First-principles data

Task: estimate the r2SCAN result for the (20-21) surface of PrPd3Zn2 [P6/mmm].
Answer: workfunction 3.82 eV

Q: What does r2SCAN give for YSc3O6 [P21/m] (temperature: 300, carriers: electrons, doping: 19)?
A: The P-wave modulus (AMSET input) is 304 GPa.

Q: What does r2SCAN+rVV10 give for O4TiV2 [Cmmm]?
A: The max. atomic moment is 1.91 μB, the net magnetization is 0.00 T and the energetic preference for ferromagnetism over the lowest-lying alternative ordering is -292 meV per magnetic atom.

Task: estimate the r2SCAN+rVV10 result for As3SbTe6 [P21/m].
Answer: calculated smallest direct gap 0.54 eV